Task: estimate the ωB97X-D3(BJ) result for the homogeneous gas-phase addition reaction Mo((CH3)3CN)2(N(CH3)2)2 + N2H4 → Mo((CH3)3CNH)((CH3)3CN)(N(CH3)2)2(NH2NH).
Answer: change in entropy from reactants to products at 298 K and 1 bar -206.4 J/(mol K) and zero-point vibrational energy contribution to the heat of reaction 8.8 kJ mol⁻¹